Calculated properties

r2SCAN on HSE06 geometries predicts that Y_Al-H_i in sapphire (Al2O3) (charge 0, spin 1/2, about C1 symmetry, nucleus: O with 4 Al at 1.85 to 1.98 Å and 1 H at 2.06 Å, 2.06 Å from the atom with the most spin) (remark: this charge is never the stable one; in a test radical the isotropic part was over 25% off the all-electron value) has a ¹⁷O isotropic hyperfine coupling constant of -40.8 MHz and an axial component of the ¹⁷O hyperfine tensor, (A∥ − A_iso)/2 of -9.30 MHz.
r2SCAN meta-GGA predicts that an O atom (bonded to 2 In and 1 Ga; 2.86 Å from the defect) at interstitial H (charge -1; as H on metal; nearest metals Ga at 1.7 Å, In at 1.9 Å, In at 2.4 Å, Ga at 2.9 Å and Ga at 3.4 Å) in amorphous indium-gallium oxide (1:2 In:Ga) (remark: not checked against measurements; a learned potential made the glass; usually not the lowest form at this charge; without the cell's charged background, about 0.2 eV higher per unit of positive charge; with the core hole its sign may differ) has an initial-state O 1s core-level binding energy shift relative to the O average in the defect-free film of -0.41 eV and an initial-state chemical shift of the O 1s XPS binding energy from the same atom's defect-free value of -0.27 eV.
r2SCAN ΔSCF on r2SCAN+rVV10 geometries predicts that a surface Ta atom (bonded to H and 3 N, and to O and C of the adsorbate; level with the adsorbate-free surface's top heavy atom) beside reacted acetic acid (split into C2H3O (on Ta), O (on Ta) and H (on Ta)) on bare θ-TaN(0001), ending in Ta (surface coverage 1.12 nm⁻²) (remark: its lab check passed, but had no case like this; the surface is metastable, as it has a lower form; other products may be lower) has a ΔBE(Ta 4f7/2) vs. the substrate peak of -0.49 eV, an initial-state Ta 4f7/2 chemical shift referenced to the substrate signal of -0.10 eV and a screening component of the substrate-referenced tantalum 4f7/2 binding-energy shift of -0.39 eV.
binary-encounter-Bethe (BEB) theory on G0W0 levels//ωB97X-D3(BJ) gives gaseous MoCl(OMe) (name: chloro(methoxo)molybdenum) (remark: not checked against measurements) a total cross section for ionization by electron impact at 70 eV of 14.3 Å², a total cross section for ionization by electron impact at 100 eV of 13.9 Å², a total cross section for ionization by electron impact at 200 eV of 11.1 Å², a total cross section for ionization by electron impact at 500 eV of 6.52 Å² and a total cross section for ionization by electron impact at 1000 eV of 3.95 Å².
r2SCAN meta-GGA gives an ordered alloy formed by replacing 1 out of every 16 Si atoms with Te in Si (Fd-3m, #227) (neutral Si15Te supercell, space group R3m, (111)[11-2] shear, all other stress components relaxed) (remark: the structure may change to another form before the highest stress; the cell distorts with no load, and only one orientation of that was followed; a metastable form, as the cell has a lower one with no load) a true shear stress at a shear strain of 10.5% of 2.56 GPa, a true shear stress at a shear strain of 14% of 3.22 GPa, a true shear stress at a shear strain of 17.5% of 3.86 GPa, a true shear stress at a shear strain of 21% of 4.53 GPa, a true shear stress at a shear strain of 24.5% of 5.31 GPa and a true shear stress at a shear strain of 28% of 6.09 GPa.
r2SCAN meta-GGA gives a Ga atom (bonded to 5 O; 2.79 Å from the defect) at interstitial H (charge -1; as H on metal; nearest metals Zn at 1.6 Å, In at 1.9 Å, Ga at 2.8 Å, In at 2.9 Å and Ga at 3.0 Å) in amorphous multicomponent oxide with In, Ga and Zn cations in a mole ratio of 4:1:1 (remark: such values missed their lab check; a learned potential made the glass; usually not the lowest form at this charge; includes a lasting rearrangement of the glass) a ⁷¹Ga C_Q of -16.0 MHz and an asymmetry parameter η of the electric field gradient tensor of 0.14.
HSE06 on r2SCAN geometries gives a single interstitial Ni atom in a-SiOCN:H with 11% H (averaged over the lowest-energy site in each cell) (remark: not checked against measurements; the glass is a bond-switching model) a transition level ε(2+/+) measured from the VBM of 1.13 eV and a transition level ε(+/0) measured from the VBM of 2.42 eV.
ωB97M-V//r2SCAN+rVV10 predicts that the reaction NiCl2(NH3)2* + 2 H* (on O) → Ni vacancy holding 2 H + NiCl2(NH3)2(g) at a top Ni atom (originally bonded to 5 O) on pristine NiO(100) surface (surface area of 1.38 nm² per cell) (remark: not checked against measurements; another spin state is close in energy) has a desorption energy of the etching product of 2.59 eV.
r2SCAN ΔSCF on r2SCAN+rVV10 geometries gives an I atom (in HfI2; bonded to Hf, and to Ni of the surface; one of 2 alike) of reacted HfI4 (split into HfI2 (on Ni and Si), I (on Ni) and I (on Si)) on bare NiSi(010), in the setting Pnma, whose b is the shortest axis (coverage 0.89 per nm²) (remark: not checked against measurements; the thin slab distorts; the surface is metastable, as it has a lower form; other products may be lower) an I 3d5/2 binding energy shift relative to I bonded to Hf in gas-phase HfI4 (work function of the adsorbate-free surface added) of -2.28 eV, an I 3d5/2 BE shift, initial-state part (adsorbate-free surface WF added, reference: I bonded to Hf in gas-phase HfI4) of -0.08 eV and an I 3d5/2 BE shift due to final-state effects, referenced to I bound to Hf in HfI4 vapor (WF of the adsorbate-free surface added to the BE) of -2.20 eV.
r2SCAN on HSE06 geometries predicts that W on Hf's site next to a vacancy of Hf in monoclinic HfO2 (P21/c) (charge -3, spin 1/2, about C1 symmetry, nucleus: Hf with 7 O at 2.06 to 2.25 Å, 3.48 Å from the atom with the most spin) (remark: hardly checked against measurements for such a metal; the isotropic part lacks core polarization) has a Hf-177 isotropic HFCC of 9.56 MHz and a ¹⁷⁷Hf anisotropic hyperfine parameter b (A∥ = a + 2b) of -0.20 MHz.
HSE06-D3(BJ) predicts that the band of the Al-N stretch of NH2 bonded to Al and Hf (mixed with the antisymmetric Al-N stretch of NH bonded to three Al; one mode per cell) at the reacting site after the step N-H* + HfCl4 → N-HfCl3* + HCl on (10-10) face of AlN whose topmost Al atoms each carry one NH2 and whose topmost N atoms each carry one H (in-plane cell area of 0.9 nm²) (remark: the product may have lower forms) has a mean bond length ⟨r⟩ of the stretching bonds of 1.898 Å.
RPBE//rev-vdW-DF2 predicts that the transfer of one hydrogen atom from a ligand of adsorbed Ir(acac)3 onto the Ir(100) surface to leave adsorbed Ir(CH3C(O)CHC(CH2)O)(acac)2 (acac: acetylacetonate) (remark: this method puts whole depositions too far uphill) has a reaction energy with each species adsorbed separately of -0.23 eV.
HSE06 hybrid DFT predicts that N_O-V_Al in rhombohedral AlLaO3 (lowest-energy configuration for each charge state) (remark: not checked against measurements) has a transition level ε(2+/+) measured from the VBM of 1.74 eV.
ωB97X-D3(BJ) gives the protonolysis reaction BCl3(g) + (CH3)3CNH2(g) → BCl2NHC(CH3)3(g) + HCl(g) a new B–N bond length in the first product of 1.39 Å, a MBO(B–N) for the new bond in the first product of 1.47, a Hirshfeld partial charge on the B atom of the first product of 0.16 e, a newly formed H–Cl bond distance in product 2 of 1.28 Å and a Mayer's bond order for the new hydrogen-chlorine bond in the second-listed product of 0.99.
HSE06 ΔSCF predicts that an N atom (bonded to 1 N at 1.53 Å and 2 Si at 1.81 to 1.86 Å; 0.0 Å from the defect's centre; 3.4 Å into the amorphous Si3N4 from the interface at the N face (000-1) of Al0.25Ga0.75N) at an N dangling bond (backed by two Si) (charge +1; 3.4 Å into the amorphous Si3N4 from the interface at the N face (000-1) of Al0.25Ga0.75N) in a stack of Si3N4/Al0.25Ga0.75N (polar faces) (remark: atoms' shifts narrowly missed their lab check; one small model of the interface; the defect has rebonded away from its first site) has a N 1s BE shift vs. the same atom without the defect of 1.56 eV.
LAK on r2SCAN geometries gives an In atom (bonded to 6 O; 3.87 Å from the defect) at an O vacancy holding two H (charge +2; as one H on metal and a hydroxyl; the missing O was bonded to 1 In and 2 Ga; nearest metals Ga at 2.0 Å, Ga at 2.1 Å, In at 2.4 Å, In at 3.0 Å and Ga at 3.7 Å) in amorphous In-Ga oxide (In:Ga = 2:1) (remark: such values missed their lab check, which had only other elements; a learned potential made the glass) a quadrupole coupling constant C_Q of ¹¹⁵In of 197 MHz.
r2SCAN-D4/SMD//B3LYP-D4 with 12 explicit outer waters gives the conversion of aqueous [Co(C3H3O4)(H2O)5]²⁺ to [Co(C3H2O4)(H2O)4]⁺ and H⁺ accompanied by loss of one H2O (ligand, in any protonation state: malonate) (remark: the same calculation in ωB97M-V/SMD missed its lab check; the method's mean absolute error on like measurements is 2.6 log units; a structure keeps a stray imaginary mode) an acid dissociation exponent at 25 °C of -7.2.
rev-vdW-DF2 gives an adatom of Ga on free-standing monolayer 2H-WS2 (remark: depends on the cell's size; not checked against measurements) a neutral defect formation energy relative to bulk Ga of 1.58 eV.
r2SCAN+rVV10 predicts that a SnSSe (S-Sn-Se from the bottom) on PtSe2 bilayer with the PtSe2 layer on AbC and the SnSSe layer on CbA sites (atomic planes listed from the bottom, A/B/C for anions, layers strained to share one in-plane unit cell) (remark: not checked against measurements) has a stacking energy with respect to AbC AcB of 74.64 meV per unit cell, an interlayer separation measured between the facing planes of atoms of 3.770 Å and a Δφ (electrostatic potential in vacuum, above minus below) of 338.7 mV.
HSE06 on r2SCAN+rVV10 geometries predicts that wurtzite AlN with Hf on 2.08% of the cation sites and C on 2.08% of the anion sites (stress-free, one quasi-random Al47HfCN47 cell, lowest unconstrained path found for polarization reversal in 48 formula units) has a theoretical bandgap (at the transition state) of 4.84 eV.
r2SCAN+rVV10 gives the TiN/o-Hf0.5Zr0.5O2/TiN stack in short circuit ((001)-oriented Pca2_1 film, N-terminated (111) electrodes) (abrupt monodomain MFM stack, ordered alloy of 8 cation layers, rs-TiN strained to the ferroelectric's lattice, P with respect to cubic fluorite) (remark: this method missed its lab check; an electrode reconstructed; includes any change in the interface's bonding) a Φn(P away from electrode) − Φn(P toward electrode) of -1.51 eV and an effective screening length λ_eff of -0.092 Å.
r2SCAN meta-GGA predicts that an O atom (bonded to 3 In; 3.17 Å from the defect) at an O vacancy holding two H (charge +2; as one H on metal and a hydroxyl; the missing O was bonded to 2 In and 2 Zn; nearest metals Zn at 1.9 Å, In at 2.4 Å, Zn at 2.7 Å, In at 2.7 Å and Zn at 3.1 Å) in amorphous In-Zn oxide (In:Zn = 1:2) (remark: such values missed their lab check; a learned potential made the glass) has an electric quadrupole coupling constant C_Q of the O-17 nucleus of 4.38 MHz and an asymmetry parameter η of the electric field gradient tensor of 0.68.
harmonic transition-state theory on r2SCAN+rVV10//rev-vdW-DF2 gives the reaction Ru(chd)(CO)3* → Ru(chd)(CO)2* + CO* on Al-terminated RuAl(100) precovered with 14.9 Al per nm² (1.61 nm² cell, chd: 1,3-cyclohexadiene) (remark: the same calculation in rev-vdW-DF2 missed its lab check on clean surfaces' barriers; the surface itself rearranges; the saddle has no imaginary mode on a rigid slab; the layer is metastable; may be too fast, as any rise to the separated fragments isn't counted) a log10 of the forward rate constant in s⁻¹ at 200 °C of 13.0, a log10 of the forward rate constant in s⁻¹ at 300 °C of 13.1 and a log10 of the forward rate constant in s⁻¹ at 400 °C of 13.1.
rev-vdW-DF2 gives the reaction ScCp2* → Sc(Cp)* + (Cp)* on Sc/Si-terminated ScSi(010) (axes c < a < b) (remark: this method missed its lab check; DFT didn't follow the whole path) an activation barrier relative to the adsorbed reactant of 1.25 eV.
HSE06 hybrid DFT predicts that S on O's site next to Sn on Si's site in α-quartz SiO2 (P3221) (charge +1, spin 1/2, about C1 symmetry, nucleus: Si with 3 O at 1.58 to 1.59 Å and 1 S at 2.17 Å, 2.17 Å from the atom with the most spin) (remark: the isotropic part lacks core polarization) has a smallest-magnitude principal value of the ²⁹Si hyperfine tensor of 20.1 MHz, a ²⁹Si principal hyperfine coupling constant (intermediate in magnitude) of 20.3 MHz and a silicon-29 hyperfine interaction along the principal axis of strongest coupling of 21.7 MHz.
r2SCAN+rVV10 gives a single Re adatom on Fe(100) (remark: this method missed its lab check on metal adatoms) an E_ads (vs. isolated atom, negative = bound) of -5.157 eV.
PBEsol on r2SCAN geometries predicts that Ti_i diffusion in N6Ta5 (P63/mcm, #193) (remark: not checked against measurements; a lower path may be missing; may be a little too low, as the path may rely on the cell's periodic images) has an in-plane migration barrier, (001) plane of 4.62 eV, an upper limit on the migration energy for diffusion in all three dimensions of 8.20 eV and a formation energy of the highest transition state for Ti migration, referenced to bulk Ti of 3.92 eV.
r2SCAN-D4/SMD//B3LYP-D4 gives Si–O bond scission in Si(CH3)(OH)2–OSi(OH)3 (low-k SiCOH cluster model) by H3PO4 together with H3O⁺ in water (3 extra explicit H2O, [preassociated etchant] = 1 M, associative mechanism) (remark: this method missed its lab check) a Gibbs free energy of activation ΔG‡ at 25 °C for the greatest climb from the reactants or any previously reached minimum of 80.7 kJ mol⁻¹ and a log10 of the Eyring rate constant per bond (s⁻¹) at 25 °C and 1 M preassociated etchant of -1.3.
r2SCAN on HSE06 geometries gives the Cu_Hf defect in HfO4Si (I41/amd, #141) (charge -1, spin 1, about C2v symmetry, nucleus: O with 1 Si at 1.63 Å, 1 Cu at 2.00 Å and 1 Hf at 2.14 Å, 2.0 Å from the atom with the most spin, mean of 2 alike) an eQV_zz/h at the ¹⁷O nucleus of 5.03 MHz and a spin density integrated over the atom's Voronoi cell of 0.221 electrons.
r2SCAN+rVV10//rev-vdW-DF2 gives the reaction Ru(cymene)(tmm)* → Ru(cyclo[C(CH(CH3)2)CHCHC(CH2)CHCH])(tmm)* + H* on Ru(0001) precovered with 1.9 tmm per nm² (1.59 nm² cell, cymene: p-cymene, tmm: trimethylenemethane) (remark: the same calculation in rev-vdW-DF2 missed its lab check on clean surfaces' barriers; the barrier may be too high, as the path starts above the reactants' lowest state; any barrier to entering the layer is left out) a transition-state energy referenced to the vapor-phase reactant of -0.75 eV.
RPBE//r2SCAN+rVV10 gives the reaction Cr(CH3)2* + F* + CH4(g) → Cr(CH3)3* + HF(g) at a top Cr atom (originally bonded to 5 F) on CrF3(01-12), fivefold site (surface area of 1.27 nm² per cell) (remark: not checked against measurements; a state may be metastable; includes a rearrangement of the surface; its electronic state is in doubt) an energy change on ligand uptake of 2.86 eV.
r2SCAN+rVV10 predicts that the Al(001)/P4mm-PbTiO3(001)/Al(001) junction in short circuit (16 cation-plane slab terminated by TiO2 at the bottom and PbO at the top, Al electrodes (fcc) strained in-plane to the film, abrupt interfaces, single domain, P up (away from the bottom interface)) (remark: not checked against measurements; carriers spilled into the film in r2SCAN+rVV10, so barriers and fields reflect a pinned band edge, not the interface) has a fraction of the bulk out-of-plane polarization retained at the center of the film of 107 %.